Calculated properties

PET-OMAD-S (machine-learned potential) gives Zn4S2TeSe in I-42m, No. 121 a B0 of 64 GPa. Stillinger-Weber (force field) predicts that Cd3ZnTe2Se2 in Pm has a B0 of 52 GPa. SevenNet-0 (machine-learned potential) predicts that In2Al2PNSb2 in P3m1, No. 156 (1:1 superlattice) has a B0 of 51 GPa. PET-OMat-S (machine-learned potential) predicts that Cu2TlInS4 in I-4, No. 82 has a B0 of 59 GPa. PET-OMat-S (machine-learned potential) predicts that RuRhCoNi in Pm, No. 6 (1:1 superlattice) has a B0 of 220 GPa. r2SCAN+rVV10 predicts that MoSTe in R3m, No. 160 has a B0 of 51 GPa. PET-OMAD-S (machine-learned potential) gives CuAu-ordered Ga2PAs a B0 of 71 GPa. MACE-MPA-0 (machine-learned potential) gives TaTiNb2Re4 in P21/m (2 + 2 superlattice) a B0 of 301 GPa. PBE+D3(BJ) predicts that MoTeSe in R3m, No. 160 has a B0 of 53 GPa. PET-OMat-S (machine-learned potential) predicts that YAl2SiGe in P3m1, No. 156 (1:1 superlattice) has a B0 of 71 GPa. PET-OMAD-S (machine-learned potential) gives InAlAsBi in Pmm2, No. 25 a B0 of 47 GPa. PET-OMat-S (machine-learned potential) gives CoNiGe4 in P4/mmm a B0 of 125 GPa. RPBE gives rutile stannic oxide a B0 of 156 GPa. As measured, SnO2 (P42/mnm) has a bulk modulus of 205 GPa. PET-OMAD-S (machine-learned potential) predicts that TiNbCN in P3m1 has a B0 of 263 GPa. PET-OMAD-S (machine-learned potential) predicts that Ga4P2AsSb in Cm, No. 8 has a B0 of 66 GPa. PET-MAD-S 1.6 (machine-learned potential) predicts that LiScSe2 in P-6m2, No. 187 has a B0 of 50 GPa. Stillinger-Weber (force field) predicts that HgZnSeS in R3m, No. 160 (1:1 superlattice) has a B0 of 68 GPa. rVV10 predicts that WMoSe2S2 in P3m1, No. 156 (4:4 superlattice) has a B0 of 55 GPa. MACE-MPA-0 (machine-learned potential) gives Ga3AlN2Sb2 in Cm, No. 8 a B0 of 48 GPa. PET-OMAD-S (machine-learned potential) predicts that Ta6SnSb in Pm-3, No. 200 (1:1 superlattice) has a B0 of 184 GPa. PET-OMat-S (machine-learned potential) gives Hf2TiCrN4 in P-3m1 (1 + 1 superlattice) a B0 of 227 GPa. PET-OMAD-S (machine-learned potential) predicts that ZrTiSiGe in Pm, No. 6 has a B0 of 133 GPa. PET-MAD-S 1.6 (machine-learned potential) gives CdMgZn2S4 in P-42m, No. 111 a B0 of 67 GPa. PET-MAD-S 1.6 (machine-learned potential) gives In2Ga2P2BiSb in P3m1, No. 156 (1:1 superlattice) a B0 of 47 GPa.